Q: What does r2SCAN+D3(BJ) give for ordered Sn0.25Ge0.75P [#166]?
A: The mean atomic volume is 22.9 Å³/atom.

Task: estimate the GGA-PBEsol result for CaCu2Al [#166].
Answer: stiffness matrix element C13 19.91 GPa, stiffness matrix element C33 80.22 GPa, stiffness matrix element C44 18.32 GPa, Poisson's ratio ν_H in the Hill approximation 0.262, polycrystalline longitudinal sound velocity 5.001 km/s and transverse wave speed c_T in a polycrystalline solid 2.842 km/s

Task: estimate the BEEF-vdW result for RuCuAl2 [#123].
Answer: softest optical mode frequency at q = 0 (negative if unstable) 137.0 cm⁻¹

Task: estimate the OFR2 result for Nb6MnMg [#200] (-2.4% strain applied along the [111] axis).
Answer: strain-induced change in total energy 2.571 meV atom⁻¹ and uniaxial tensile stress (negative in compression) -1.980 GPa

Task: estimate the GGA-PBEsol result for NaAg2VS3Se [#8].
Answer: average distance from the Na site to its 4 nearest neighbors 2.799 angstrom

Q: What does DFT-LDA give for Co5Cu2Ag7 [#123]?
A: The net magnetic moment μ is 0.60 Bohr magnetons per atom.

Task: estimate the evGW0@PBEsol result for Cs2KYBr6 [#225] (ε_biax = +3.6% in the (001) plane).
Answer: computed minimum direct band gap 6.715 eV

Task: estimate the r²SCAN result for ordered Rb2Cd0.5Zn0.5Sn [#12].
Answer: softest optical mode frequency at q = 0 (negative if unstable) 39.86 cm⁻¹

Task: estimate the HSE06+D3(BJ) result for C18H14O2Se2 [#2].
Answer: computed minimum direct band gap 1.513 eV

Task: estimate the GGA-PBEsol result for iron(II) diphosphate (Fe2P2O7) [#12] (-0.5% strain applied along the [010] axis).
Answer: net magnetic moment μ 0.73 Bohr magnetons per atom

Task: estimate the GGA-PBEsol result for ordered ZnS0.125Se0.25Te0.625 [#25].
Answer: hole effective mass m_h* harmonically averaged over directions 0.234 mₑ

Task: estimate the r²SCAN result for ordered Si0.5Sn0.5 [#82].
Answer: stiffness matrix element C13 43.21 GPa, stiffness matrix element C33 107.1 GPa, stiffness matrix element C44 52.09 GPa, Poisson's ratio ν_H in the Hill approximation 0.229, empirically predicted hardness H_V 6.418 GPa and polycrystalline longitudinal sound velocity 5.159 km/s

Task: estimate the PET-OMat-S (machine-learned potential) result for ordered Cd0.2Zn0.8Se0.8Te0.2 [#160] (ε_biax = +1% in the (0001) plane).
Answer: strain-induced change in total energy 1.337 meV atom⁻¹ and average in-plane stress (σ_xx + σ_yy)/2 (tensile > 0) 0.827 GPa

Task: estimate the r²SCAN result for CuGaSnSe4 [I-4] (+1% biaxial strain in the (001) plane).
Answer: strain-induced change in total energy 0.783 meV atom⁻¹ and average in-plane stress (σ_xx + σ_yy)/2 (tensile > 0) 0.531 GPa

Q: What does GGA-PBEsol give for ordered Mg0.5Cd0.25Zn0.25Te [#121] (ε_biax = +2% in the (001) plane)?
A: The mean atomic volume is 32.5 Å³/atom.

Q: What does HLE16 give for SrCaZnS3 [#63] (lattice fixed to that of BaCaZnS3)?
A: The computed minimum direct band gap is 3.525 eV.

Q: What does GGA-PBEsol give for ordered Sc0.25Al0.75N [#160]?
A: The mean atomic volume is 11.4 Å³/atom.

Task: estimate the DFT-LDA result for RbLi2BrCl2 [#71] (+0.8% strain applied along the [010] axis).
Answer: computed E_g 4.84 eV

Q: What does GGA-PBEsol give for Cu3NbTe4 [#121]?
A: The computed E_g is 0.00 eV.

Task: estimate the vdW-DF-cx result for SrAg2BiF8 [#2] (remark: doubtful: it includes the strain energy of another functional's geometry).
Answer: ΔH_f -2.46 eV per atom

Task: estimate the HSE result for Fe3Pt2Ni [#12] (under 3 GPa pressure).
Answer: density of electronic states g(E) within roughly 0.2 eV on either side of the Fermi level 0.420 states/eV per atom, spin polarization ratio near the Fermi energy -47.35 % and highest spin moment of any atom 3.446 μB

Task: estimate the HSE result for TiCr2S6 [#12].
Answer: density of electronic states g(E) within roughly 0.2 eV on either side of the Fermi level 0.307 states/eV per atom, spin polarization ratio near the Fermi energy 37.10 % and highest spin moment of any atom 2.812 μB

Q: What does r2SCAN+D3(BJ) give for NiNO2F6 [Cmmm] (on the lattice of PtNO2F6)?
A: The net magnetic moment μ is 0.10 Bohr magnetons per atom.

Task: estimate the r²SCAN result for LiVC2O6 [#148].
Answer: highest spin moment of any atom 1.688 μB